| compound | system | method | remark | out-of-plane IR intensity per cell [km/mol] |
|---|---|---|---|---|
| alpha-cristobalite SiO2 (101) surface carrying 4.9 × 10¹⁴ single silanols/cm² | band of the O-H stretch of weakly hydrogen-bonded OH bonded to Si (the lower in wavenumber of 2 such; 2 modes per cell) at the reacting site before the step O-H* + SiMe3(NMe2) → O-SiMe3* + HNMe2, 1.6 nm² cell | r2SCAN+rVV10 | not checked against measurements | 36 |